| Crystal | Symmetry | Theory | Remark | Energy relative to the composition-weighted average of Li2MgMn3O8 and Na2MgMn3O8 in their R-3m forms [meV per atom] |
|---|---|---|---|---|
| NaLiMgMn3O8 | R3m | HSE03 | doubtful: it includes the strain energy of another functional's geometry | 5.533 |